Calculated properties

RPBE run on Mo/Fe(110) (single adatom) (remark: functionals disagree on its spin) finished: shortest distance to an Fe atom at the transition state of the lowest-barrier hop = 2.17 Å, saddle-point height over the outermost atom of the clean surface, lowest-energy hopping path = 1.60 Å, Bader charge at the transition state of the lowest-barrier hop = 0.19 e, magnitude of the adatom's Hirshfeld spin moment at the transition state of the lowest-barrier hop = 1.38 μ_B